Compound; Symmetry; System; Method; Mean electron effective mass [m_e]; measured
CdS; P63mc; -; GGA-PBE; 0.12; CdS (wurtzite, P63mc): electron mass 0.204 m_e (300 K)
MgSiN2; R3m; -1.5% biaxial strain in the (0001) plane; rSCAN; 0.41; -
InGaAl2O6; Cm, monoclinic; +3% equibiaxial strain in (010), other strain components zero; GGA-PBEsol; 0.28; -
HfGeO4 (hafnium germanate); Cmmm, orthorhombic; -; GGA-PBEsol; 0.34; -